Computed values

1. ErZnAsO (space group P4/nmm), (101)-oriented surface, As termination above ZnO, from the bulk band edges: HSE06 (remark: 4f levels left out) electron affinity 3.4 eV
2. barium chromium fluoride BaCrF4 (space group I4/mcm), (001)-oriented surface, a half layer of Cr termination above 2 F, from the bulk band edges: r2SCAN+U electron affinity 2.5 eV
3. FePdTeO6 (space group P4_2nm), (101)-oriented surface, FeO termination above O, from the bulk band edges: r2SCAN electron affinity 5.4 eV
4. C14H14Cl2N4Zn (space group P21), (10-1) surface, ending in H over H, from the bulk band edges: HSE06 electron affinity 1.5 eV
5. Ti(AsO4)F (space group C2/c), (111)-oriented surface, O termination above F and AsO, from the bulk band edges: r2SCAN electron affinity 6.5 eV
6. calcium bismuth copper sulfide CaBiCuS3 (space group P2_1/m), (001)-oriented surface, S termination above S and Bi, from the bulk band edges: HSE06 electron affinity 3.4 eV
7. CdInSbTe (space group R3m), (01-18)-oriented surface, CdInSbTe termination above CdInSbTe, from the bulk band edges: r2SCAN+rVV10 electron affinity 4.4 eV
8. natrochalcite-type NaCo2Mo2O10H3, (110)-oriented surface, H termination above O, CoH (out of NaCoH) and O, from the bulk band edges: r2SCAN+U electron affinity 2.2 eV
9. cadmium zinc selenide CdZn3Se4 (space group P-4m2), (100)-oriented surface, CdZnSe2 termination above Zn2Se2, from the bulk band edges: r2SCAN+rVV10 electron affinity 4.3 eV
10. Ag3TaTe2Se2 (space group Cmm2), (100)-oriented surface, Te termination above a half layer of Ag and AgTaSe2, from the bulk band edges: HSE06 electron affinity 4.0 eV
11. Sr3GaP3 (space group Cmce), (001) surface, ending in Sr over 2 Sr, from the bulk band edges: HSE06 electron affinity 2.2 eV
12. magnesium cadmium zinc oxide Mg14CdZnO16 (space group Pmmm), (010)-oriented surface, Mg3CdO4 termination above Mg4O4, from the bulk band edges: HSE06 electron affinity 0.2 eV
13. Sr2P4O12·6H2O (space group P-1), (010)-oriented surface, 2 H termination above H and O, from the bulk band edges: r2SCAN electron affinity 0.9 eV
14. Ba(SCN)2 (space group C2/c), (100)-oriented surface, S termination above C, from the bulk band edges: HSE06 electron affinity 2.2 eV
15. BaCaMgSbAs (space group Cmc2_1), (100)-oriented surface, BaCaMgSbAs termination above BaCaMgSbAs, from the bulk band edges: r2SCAN+rVV10 electron affinity 3.0 eV
16. erbium copper oxide Er2Cu2O5 (space group Pna2_1), (001)-oriented surface, a half layer of O termination above Cu, from the bulk band edges: HSE06 (remark: 4f levels left out) electron affinity 3.2 eV
17. strontium scandium oxide SrSc2O4 (space group Cmcm), (001)-oriented surface, SrO termination above O, from the bulk band edges: r2SCAN electron affinity 0.7 eV
18. magnesium manganese hydride Mg3MnH7 (space group P6_3/mmc), (11-20)-oriented surface, a half layer of H termination above Mg3MnH3, from the bulk band edges: r2SCAN electron affinity 2.3 eV
19. CrGeSbO6 (space group P4_2nm), (110)-oriented surface, 3 O termination above Cr2Ge2Sb2O6, from the bulk band edges: r2SCAN+U electron affinity 5.3 eV
20. Cs2NaC6N9 (space group P6_3/m), (11-20)-oriented surface, N termination above N, 4 C (out of C4N4), 4 N (out of C4N4) and N, from the bulk band edges: HSE06 electron affinity 1.6 eV
21. barium lanthanum manganese sulfide BaLa2MnS5 (space group I4/mcm), (101)-oriented surface, a half layer of S termination above S and La, from the bulk band edges: r2SCAN electron affinity 3.9 eV
22. Cu3PSe4 (space group I-42m), (001) surface, ending in half a plane of Cu over 2 Se, from the bulk band edges: r2SCAN electron affinity 4.3 eV
23. cadmium beryllium selenide Cd3BeSe4 (space group P-43m), (110)-oriented surface, CdBeSe2 termination above Se, from the bulk band edges: r2SCAN+rVV10 electron affinity 4.5 eV
24. strontium calcium iridium oxide SrCa3IrO6 (space group C2), (110)-oriented surface, O termination above 2 Ca, O and Ca, from the bulk band edges: HSE06 electron affinity 2.0 eV
25. magnesium cadmium telluride MgCd3Te4 (space group Amm2), (001)-oriented surface, a half layer of Cd termination above 2 Te, from the bulk band edges: r2SCAN+rVV10 electron affinity 3.9 eV
26. AgInTeS (space group I2_12_12_1), (101)-oriented surface, Te termination above In, from the bulk band edges: r2SCAN+rVV10 electron affinity 4.8 eV
27. Sr3MnSi2O8 (space group P-3m1), (11-20) surface, ending in 2 O over Sr3MnSi2O4, from the bulk band edges: HSE06 electron affinity 1.1 eV
28. C8H8Cu2N8 (space group P21/c), (011) surface, ending in Cu (out of Cu2C2N) over C, N, N2H, H, CuC2N (out of Cu2C2N) and N, from the bulk band edges: HSE06 electron affinity 1.9 eV
29. AlSiCN (space group P3m1), (11-20)-oriented surface, AlSiCN termination above AlSiCN, from the bulk band edges: r2SCAN electron affinity 1.9 eV
30. magnesium zinc arsenide Mg2ZnAs2 (space group P3m1), (10-10)-oriented surface, a half layer of Mg termination above ZnAs, from the bulk band edges: HSE06 electron affinity 3.1 eV
31. FeNF2 (space group C2/m), (401)-oriented surface, F termination above Fe, from the bulk band edges: HSE06 electron affinity 2.8 eV
32. strontium copper hafnium sulfide Sr2Cu2HfS5 (space group C2/m), (20-1)-oriented surface, a half layer of HfS2 termination above Cu, from the bulk band edges: r2SCAN electron affinity 5.1 eV